Computed values

SOGGA run on tetragonal CsCaH2F (space group P4/mmm) finished: formation energy = -1.41 eV per atom
HSE06 run on tetragonal Ta2WNi (space group P4/mmm) finished: formation energy = -0.06 eV per atom